Simulation summary

CoGa3O6 in P-6m2 by r2SCAN+rVV10 -> theoretical band gap 0.9 eV
Ca3N2 in I4/m by DFT-r2SCAN -> density 2.08 g/cm³, energy above competing phases 176 meV/atom, cohesive energy 3.94 eV/atom, states at Fermi level 0.25 per eV per atom; vs experimental value: Ca3N2 (hexagonal): density 2.63 g/cm³ (290 K)
WGe2 in Pnma, (103) surface by DFT-r2SCAN -> surface energy 1.8 J/m2
InSbTeZn in P3m1 by r2SCAN+rVV10 -> energy of formation -0.3 eV/atom
HfO7Ta2 in C2/c by DFT-r2SCAN -> volume 12 Å³/atom
O6RuW in P2/m by r2SCAN+rVV10 -> largest atomic moment 0.43 μB, magnetisation 0.00 T, size of the spin polarisation at Fermi level 0.00 %, lead of parallel spins over the best other order -17 meV per magnetic atom
GeO3Y in Cc by DFT-r2SCAN -> net moment 0.0 μB/atom
Be2FN3O9 in C2 by DFT-HSE06 -> theoretical band gap 5.7 eV
O5RuSi in C2/m by r2SCAN+U -> volume 14 Å³/atom
CoMg2O4 in P4122 by DFT-HSE06 -> theoretical least direct gap 3.19 eV, density 4.09 g/cm³, energy above competing phases 94 meV/atom
N6Ta3Ti in P21/c by r2SCAN+rVV10 -> volume 11 Å³/atom
GaAl2MoTe6 in C2 by r2SCAN+rVV10 -> volume 33 Å³/atom
Ir2O6Sn in P42/mnm by r2SCAN+rVV10 -> largest atomic moment 0.22 μB, magnetisation 0.00 T, lead of parallel spins over the best other order -13 meV per magnetic atom
Pt2TiGe in Pmm2 by DFT-r2SCAN -> energy of formation -0.8 eV/atom
(211)-oriented As2HgSn surface in I-42d by DFT-r2SCAN -> surface energy 0.5 J/m2
CuSiZr2 in Pnma by DFT-r2SCAN -> energy of formation -0.6 eV/atom